formula & method & Hf-H distance in the transition state (breaking bond) [Å] & magnitude of the transition state's imaginary frequency (rigid slab) [cm-1] & net Bader charge on the adsorbate in the transition state [e] & zero-point correction to the forward barrier [eV] \\
\hline
HfHCl2* → HfCl2* + H* on Hf/N-terminated HfN(100) & rev-vdW-DF2 & 3.31 & 335 & -0.83 & -0.06 \\